At the PET-OMAD-S (machine-learned potential) level, Se4SnW in Imma, No. 74 shows an average volume per atom of 25 Å³/atom.

At the DFT-PBE level, a (10-11) film of AlB2 (about 12 Å thick) shows a WF of 4.5 eV.

At the DFT-PBEsol level, AlCdInO4 in R3m, No. 160 shows an incompressibility of 167 GPa.

According to DFT (LDA), an ordered Sr2Mg0.5Zn0.5N2(100) slab in Cmmm, No. 65 (thickness t = 10.8 Å) has an ionization potential of 2.7 eV.

According to DFT-PBEsol, Fe2Y3 in P63/m, No. 176 (remark: doubtful) has a density of states within about 0.4 eV of the Fermi energy of 1.165 states/eV per atom and a maximum atom-resolved spin moment of 0.990 Bohr magnetons.

According to DFT-PBE, the (11-20) surface of TiSiC2 in P3m1 (4.8 Å film) has a WF of 4.2 eV.

According to DFT-PBEsol, CsK3Se6 in Cm has an average volume per atom of 31 Å³/atom.

According to CHGNet 0.3.0 (machine-learned potential), CdZnO2 in R3m has an average volume per atom of 15 Å³/atom.

According to DFT-PBE, a C40 tantalum disilicide(0001) slab (thickness t = 10.9 Å) has a WF of 4.4 eV. Measurements on TaSi2 (P6222) find a work function of 4.71 eV (298 K).

According to PW91, a (001) thin film of Al5Co (~13 Å slab cut parallel to {111} of the cubic parent structure, with Fe occupying the outermost Al sites) has a density of states within about 0.2 eV of the Fermi energy of 0.694 states/eV per atom, a spin polarization near E_F of -31.54 % and a maximum atom-resolved spin moment of 2.321 Bohr magnetons.

According to DFT-PBE, a MnP-type nickel monosilicide(010) slab (thickness t = 6.8 Å) has a mean nearest-neighbour (NN) spacing of 2.271 Å, a separation of the film's two opposite outermost atomic planes of 4.983 Å and a separation of the closest pair of atoms of 2.255 Å.

According to HSE06@PBE, a H6Mg2Os(111) slab in Fm-3m, No. 225 (thickness t = 11.5 Å) has an ionization potential of 6.0 eV.